Computed values

According to PBEsol ΔSCF on r²SCAN+rVV10 geometries, an F atom (in C4F5; bonded to C; F-C 1.36 Å) of reacted hexafluorobutadiene (split into C4F5 (on O) and F (on Hf)) on aminated m-HfO2(001) with 3.8 bridging NH2/nm² and 3.8 bridging OH/nm² (surface coverage 0.95 nm⁻²) (remark: not checked against measurements; the surface is metastable, as it has a lower form; other products may be lower; less sure, as electrons probably drifted into a level that the hole pulls down) has a core-level F 1s binding-energy shift (relative to F bonded to C in gaseous C4F6, F-C 1.35 Å) of -2.07 eV. According to HSE, Er on Pb's site in Pb2ZrTiO6 (R3m) (on the 3a site with 9 O neighbours at a mean 2.77 Å) (remark: the host's gap is unsure; this method missed its lab check; 4f levels left out) has a transition level above valence band (+1/0) of 3.15 eV and a transition level below conduction band (+1/0) of 0.77 eV. According to HISS, a Sn atom occupying a Hf lattice site (Sn_Hf) in hafnium(IV) silicate (I41/amd) (spin magnetic moments of 1 and 0 μB in charge states +1 and 0, respectively) (remark: such values missed their lab check) has a vertical emission energy if radiative (electron capture at charge +1) of 5.94 eV and a vertical photoionization energy (hole release from charge +1) of 2.26 eV. At the rev-vdW-DF2 level, Pd in place of one Ta atom 0.9 Å below the N-terminated ε-TaN(10-11) surface (remark: a host atom moved far off its site) shows a height of Pd above the clean surface's top atoms of -1.15 Å, a displacement of Pd from the lattice site of 0.31 Å, a distance from Pd to the nearest N of 2.18 Å, a distance from Pd to the nearest Ta of 2.61 Å, a Bader charge of Pd of -0.30 e and a largest displacement of a host atom of 1.27 Å. At the r²SCAN level, an O atom (bonded to 3 In and 1 Ga; 2.79 Å from the defect) at an O vacancy holding two H (charge 0; as two H on metals; the missing O was bonded to 2 In and 1 Ga; nearest metals Ga at 1.9 Å, In at 2.0 Å, In at 2.1 Å, In at 3.4 Å and In at 3.8 Å) in amorphous indium-gallium oxide (2:1 In:Ga) (remark: not checked against measurements; a learned potential made the glass; the structure isn't a minimum in HSE06; includes a lasting rearrangement of the glass; with the core hole its sign may differ) shows an initial-state O 1s binding-energy shift (relative to its element's mean in the defect-free film) of 0.12 eV and an initial-state O 1s binding-energy shift (relative to the same atom without the defect) of 0.15 eV. According to r²SCAN + T-matrix, a Re atom occupying a C lattice site (Re_C) in 4H-carborundum (4H, C k site, +3 charge state, off-center Re) (remark: not checked against measurements; the defect's scattering is probably a little low; a charged defect's resonance can depend on the cell's size) has a lowest resonant phonon-scattering frequency (sharp or broad, from the scattering phase shifts) of 3.1 THz. According to rev-vdW-DF2, CH3C-covered Rh(100) (slab area 1.16 × 10⁻¹⁴ cm² per cell) has a mean formation energy per adsorbate (10.3 per nm², against CH4(g) and H2(g)) of 1.49 eV. At the LAK on r²SCAN geometries level, an O atom (bonded to 2 Ga and 1 Zn at 1.85 to 1.94 Å) in amorphous gallium-zinc oxide (2:1 Ga:Zn) (quenched structure 7, no defects) (remark: such values missed their lab check; a learned potential made the glass) shows a quadrupole coupling C_Q of ¹⁷O of 4.89 MHz.